With rev-vdW-DF2, we obtain for a layer of PhEt(ads) on Ru(10-15) (1.69 nm² cell, PhEt: ethylbenzene) (remark: at best metastable in rev-vdW-DF2; a forced packing, past saturation) a Φ at 3.0 adsorbates per nm² of 3.34 eV and an average net Bader charge on each adsorbate at 3.0 nm^-2 of -0.38 e.
Calculations on F-covered Mo(110) at a coverage of 10.7 F atoms/nm², starting from the clean surface (0.84 nm² surface cell) with r2SCAN+rVV10 (remark: this method missed its lab check on level shifts) yield a work function of 5.93 eV and a ΔΦ relative to the unmodified surface of 1.27 eV.
With RPBE//r2SCAN+rVV10, we obtain for a rearranged form of bare C54-TiSi2(001), after adsorbing 11.5 Cl per nm² (1.57 nm² surface cell) (remark: a rebuilt layer, which a real surface needn't reach) a work function of 5.23 eV and a ΔΦ relative to the unmodified surface of 0.93 eV.
With r2SCAN+rVV10, we obtain for Ta lattice-matched in-plane to an Pd(111) substrate (3 ML film) (remark: the program warned about an electronic state; the slab's magnetism may be an artefact) a work function of 5.43 eV, a shortest interfacial bond length to substrate Pd of 2.74 angstrom, an average Bader charge of the first-layer atoms of 0.39 e, an absolute Hirshfeld spin moment per atom of the top layer of 0.00 μ_B and a d-band center (ε_d) of the topmost layer relative to E_F of 1.05 eV.
With RPBE on rescaled r2SCAN geometries, we obtain for an unsupported 0.65-nm-thick nanosheet with (11-20) faces, made of MoP (space group P-6m2) (number of atomic layers N = 4) (remark: this method missed its lab check on elements' work functions) a work function of 4.42 eV.
With RPBE//r2SCAN+rVV10, we obtain for the initially clean (100) surface of cubic TaN after 5.2 N per nm² were each replaced by 3 F (0.77 nm² surface cell) (remark: a rebuilt layer, which a real surface needn't reach; r2SCAN+rVV10's magnetism here may be an artefact; the slab may be too thin; the starting surface has a lower form) a work function of 3.83 eV and a ΔΦ relative to the unmodified surface of 0.89 eV.
Calculations on Cl-covered Al(110) at a coverage of 17.8 Cl atoms/nm², starting from the clean surface (0.90 nm² surface cell) with r2SCAN+rVV10 (remark: a rebuilt layer, which a real surface needn't reach; this method missed its lab check on level shifts) yield a work function of 5.89 eV and a ΔΦ relative to the unmodified surface of 1.71 eV.
With r2SCAN+rVV10, we obtain for Al lattice-matched in-plane to an Ru(0001) substrate (3 ML film) a work function of 4.05 eV, a shortest interfacial bond length to substrate Ru of 2.59 angstrom and an absolute Hirshfeld spin moment per atom of the top layer of 0.00 μ_B.
Calculations on single Li atom on freestanding 1T-TiS2 monolayer with two S vacancies at nearest sites on opposite faces (adsorption geometry, 46-atom sheet under periodic boundary conditions) with r2SCAN+rVV10 yield a work function of the atom-bearing side of 4.92 eV.
With rev-vdW-DF2, we obtain for EtCp-covered Ir(211) (surface cell area 1.09 nm²) (remark: a forced packing, past saturation) a Φ at 3.7 adsorbates per nm² of 3.59 eV and an average net Bader charge on each adsorbate at 3.7 nm^-2 of -0.24 e.
Calculations on (CH3)3CN adlayer on Si-terminated TaSi2(10-12) (surface cell area 1.53 nm²) with rev-vdW-DF2 (remark: the surface itself rearranges; may be far too high, as forms that rebuild the surface were set aside) yield a Φ at 4.6 adsorbates per nm² of 3.40 eV and an average net Bader charge on each adsorbate at 4.6 nm^-2 of -1.37 e.
Calculations on C2H5 overlayer on Cu(111) (surface cell area 0.9 nm²) with rev-vdW-DF2 yield a Φ at 1.1 adsorbates per nm² of 4.61 eV, an average net Bader charge on each adsorbate at 1.1 nm^-2 of -0.25 e, a Φ at 2.2 adsorbates per nm² of 4.35 eV, an average net Bader charge on each adsorbate at 2.2 nm^-2 of -0.26 e, a Φ at 3.3 adsorbates per nm² of 4.14 eV and an average net Bader charge on each adsorbate at 3.3 nm^-2 of -0.27 e.
With rev-vdW-DF2, we obtain for an adlayer of RhCp on Si-terminated MnP-type RhSi(011) (axes b < a < c) (surface cell area 1.58 nm²) (remark: the surface itself rearranges; a forced packing, past saturation) a Φ at 5.1 adsorbates per nm² of 4.71 eV and an average net Bader charge on each adsorbate at 5.1 nm^-2 of -0.35 e.
With rev-vdW-DF2, we obtain for Pt(111) bearing a Cp adlayer (surface cell area 1.69 nm²) (remark: lies above a mixture of thinner and denser layers in rev-vdW-DF2) a Φ at 3.5 adsorbates per nm² of 3.59 eV and an average net Bader charge on each adsorbate at 3.5 nm^-2 of -0.11 e.
Calculations on an unsupported 0.73-nm-thick nanosheet with (100) faces, made of RuSi (space group Pm-3m) (5-layer slab, Si-terminated on both sides) with PBEsol on rescaled r2SCAN geometries (remark: this method missed its lab check on elements' work functions) yield a work function of 5.13 eV.
With rev-vdW-DF2, we obtain for an adlayer of atomic Si on Si-terminated Mo3Si(110) (1.35 nm² cell) a Φ at 0.7 adsorbates per nm² of 4.75 eV, an average net Bader charge on each adsorbate at 0.7 nm^-2 of -0.14 e, a Φ at 3.0 adsorbates per nm² of 4.78 eV, an average net Bader charge on each adsorbate at 3.0 nm^-2 of -0.12 e, a Φ at 5.9 adsorbates per nm² of 4.85 eV and an average net Bader charge on each adsorbate at 5.9 nm^-2 of -0.12 e.